{"compound": "YS in contact with AlGaN2(000-1)", "method": "r2SCAN with HSE06 band edges", "remark": "this method failed its lab check", "electron barrier [eV]": 1.06, "hole barrier [eV]": 3.13}